First-principles data

Q: What does rev-vdW-DF2 give for the CH₃CNHCH₂ adsorbate on Rh(111)?
A: The shortest C–Rh bond length between adsorbate and surface is 2.03 Å, the shortest N–Rh bond length between adsorbate and surface is 2.08 Å, the adsorbate C–N bond length is 1.48 Å and the d(C–C) in the adsorbate is 1.51 Å.